Calculated properties

SnSi5 [C2/m]; LMBJ; calculated band-gap energy 0.85 eV
orthorhombic TiSe₂ [Pbcn, No. 60], -2.4% (001) biaxial strain; DFT (r2SCAN); E_strain 10.22 meV/atom; mean biaxial stress (tension positive) -3.231 GPa
tetragonal Be₄CdS₅ [I4̄m2, No. 119]; PET-OMAD-S (machine-learned potential); elastic stiffness constant C44 53.75 GPa; Poisson's ratio (Voigt–Reuss–Hill average) 0.268; aggregate compressional wave velocity VP 6.769 km s⁻¹; vt (polycrystal) 3.810 km s⁻¹; Debye characteristic temperature from elastic data 501.5 K
trigonal ordered In₀.₂₅Ga₀.₇₅P [P3m1, No. 156], -1.2% (101̄0) biaxial strain; DFT (r2SCAN) (remark: without LO-TO splitting); top zone-centre optical mode 394 cm⁻¹
H3S2 [P1]; HSE06+D3; calculated direct band gap 5.197 eV
orthorhombic In₃AlP₂As₂ [Pmm2, No. 25]; PET-MAD-S 1.6 (machine-learned potential); formation energy -0.44 eV atom⁻¹
trigonal Ir₄S₃OCl₄ [P3m1, No. 156]; evGW0@r²SCAN; calculated band-gap energy 2.29 eV
orthorhombic CGe₃Si₆ [Imm2, No. 44]; PET-OMAD-S (machine-learned potential); formation energy 0.22 eV atom⁻¹
Fe6Co2NiSi3 [Imm2]; DFT (PBEsol); electronic DOS in a window of about ±0.4 eV centered on the Fermi energy 0.659 states/eV per atom; spin polarization near the Fermi level -16.84 %; isotropic shear modulus μ (Hill approximation) 97.55 GPa; Young's modulus (Voigt–Reuss–Hill average) 256.6 GPa; largest normal-mode wavenumber at the simulation cell's Brillouin-zone center 353.3 cm⁻¹; largest local spin magnetic moment μ_spin 2.608 μB
Ga2Al2PN3 [P3m1]; PET-MAD-S 1.6 (machine-learned potential); isotropic shear modulus μ (Hill approximation) 75.87 GPa; Young's modulus (Voigt–Reuss–Hill average) 195.2 GPa; elastic stiffness constant C11 241.5 GPa; elastic stiffness constant C12 99.59 GPa; elastic stiffness constant C13 95.12 GPa; elastic stiffness constant C33 313.6 GPa
Ba2HgCu [R3m]; DFT (PBEsol); V/N 38.1 Å³/atom
tetragonal WAg₂Cu [I4/mmm, No. 139]; DFT (PBEsol); electronic DOS in a window of about ±0.2 eV centered on the Fermi energy 0.817 states/eV per atom; average Fermi velocity 2.841 10⁵ m/s; isotropic shear modulus μ (Hill approximation) 53.38 GPa; Young's modulus (Voigt–Reuss–Hill average) 146.1 GPa; elastic stiffness constant C11 211.3 GPa; elastic stiffness constant C12 173.8 GPa
CaYAu2Ga4 [Amm2]; PET-OMat-S (machine-learned potential); K0 73 GPa
tetragonal Au₂Ni₂AsP [P4mm, No. 99]; PET-OMat-S (machine-learned potential); formation energy -0.06 eV atom⁻¹
Rb2CdF2I2 [I4/mmm]; BEEF-vdW; formation energy -1.99 eV atom⁻¹
hexagonal BaRh₃Ga₂ [P6/mmm, No. 191]; r²SCAN+SOC; V/N 18.3 Å³/atom